DFT results

Formula, Symmetry, Theory, Result
Y2Cr2O7, C2/m, r2SCAN+U, nearest neighbours (Cr–O) 1.77 Å; nearest neighbours (Y–O) 2.22 Å
Hf2CuB2, Cmmm, r2SCAN, nearest neighbours (B–B) 1.79 Å; nearest neighbours (Hf–B) 2.47 Å; nearest neighbours (Cu–B) 2.48 Å
MgRuSb, P4/nmm, r2SCAN, nearest neighbours (Ru–Sb) 2.67 Å; nearest neighbours (Mg–Ru) 2.77 Å
K3Ba2UTe6, C2/m, r2SCAN+rVV10, nearest neighbours (U–Te) 3.02 Å; nearest neighbours (Ba–Te) 3.45 Å; nearest neighbours (K–Te) 3.45 Å